{"compound": "Fe2O2(TeO3)", "space_group": "P-1, no. 2", "method": "r²SCAN+U", "maximum atomic magnetic moment μ_max [μ_B]": 3.90, "spontaneous magnetization [T]": 0.00, "ferromagnetic stabilization energy relative to the lowest competing magnetic order [meV per magnetic atom]": -42}
{"compound": "SrCo2F6", "space_group": "P-31m", "method": "HSE06 (on a learned potential's structures, which DFT didn't relax again where its forces were small, with any size correction from that potential's own relaxations, and in HSE06's lattice)", "F vacancy migration barrier for 3D diffusion (HSE06) [eV]": 0.87}
{"compound": "TiAl4C4", "space_group": "P-3m1", "method": "DFT-r2SCAN", "magnetization M [Bohr magnetons per atom]": 0.00}
{"compound": "Hf7Ge8", "space_group": "P21, no. 4", "system": "(001) surface", "method": "the study of adsorption in HSE06+D4 (starting from r²SCAN's structures)", "adsorption energy ΔE_H calculated with HSE06+D4 [eV]": -0.58, "adsorption energy ΔE_N calculated with HSE06+D4 [eV]": -1.24, "HSE06-D4 adsorption energy of H relative to that of N [eV]": 0.66}
{"compound": "BeNiAl4O8", "space_group": "Cmc21", "method": "r²SCAN+U", "incompressibility [GPa]": 231}
{"compound": "Cu6SnSi2S9", "space_group": "Cc, no. 9", "method": "DFT-HSE06", "theoretical Eg (with SOC) [eV]": 1.50}
{"compound": "Cu2Cd2O5", "space_group": "P42/m, no. 84", "method": "DFT-r2SCAN", "remark": "the magnetic order is undecided", "magnetization M [Bohr magnetons per atom]": 0.06}
{"compound": "HfZr2N", "space_group": "Cmc21, no. 36", "system": "(041) surface", "method": "DFT-r2SCAN", "γ_surf [J m-2]": 2.06}
{"compound": "HfTiZn3Ga2Ge", "space_group": "Pmmm, no. 47", "method": "DFT-r2SCAN", "incompressibility [GPa]": 116}
{"compound": "alpha-YSF", "space_group": "P4/nmm, no. 129", "system": "(001) surface", "method": "DFT-r2SCAN", "ionization potential (IP) [eV]": 6.93}
{"compound": "RbYTe4", "space_group": "P4/nbm, no. 125", "method": "r²SCAN+rVV10", "density [g/cm3]": 5.38, "formation energy ΔEcp relative to the most competing phases [meV atom⁻¹]": -4, "cohesion energy [eV/atom]": 3.62}
{"compound": "GeTa4Te4", "space_group": "Ibam, no. 72", "system": "(010) surface", "method": "r²SCAN+rVV10", "E_vac − EF [eV]": 4.80}
{"compound": "Ca7CuZn8O16", "space_group": "Pmn21", "method": "DFT-PBEsol", "shear modulus [GPa]": 56, "Young modulus [GPa]": 144}
{"compound": "La8Ta7SiO31F", "space_group": "P1, no. 1", "system": "(010) surface", "method": "DFT-r2SCAN", "γ_surf [J m-2]": 1.04}
{"compound": "Ge4Se7F2", "space_group": "C2", "method": "G₀W₀@r²SCAN", "theoretical G0W0 band gap [eV]": 2.97}
{"compound": "ThAl3", "space_group": "Pm-3m, no. 221", "method": "DFT-r2SCAN", "average volume per atom [Å³/atom]": 21.6}